Formula & Space group & System & Theory & Remark & Result \\
\hline
NiPtGeSi & Pmn2$_{1}$ & (100) facet, d$_{slab}$ = 7.1 Å & WC & - & mean density of states in a window of roughly ±0.2 eV centred on E$_{F}$ 0.455 states/eV per atom \\
Cs$_{3}$P$_{2}$BrCl$_{8}$ & C2/m & - & r2SCAN meta-GGA & - & ΔE$_{f}$ -1.40 eV/atom \\
alpha-cristobalite SiO2 & P43212 & Sb substituting for Si, 1 in 8 & DFT (PBE) & doubtful: it includes the strain energy of another functional's geometry & substitution energy 6.72 eV \\
SiSn & P1 & - & DFT (PBE) & - & mean density of states in a window of roughly ±0.4 eV centred on E$_{F}$ 0.099 states/eV per atom \\